compound & space group & functional & ΔH_mix relative to BeInAlSe₄ (I4̄) and BeInAlS₄ (I4̄) [meV atom⁻¹] \\
\hline
AlInBeSe₂S₂ & C2, No. 5 & mBEEF & 5.179 \\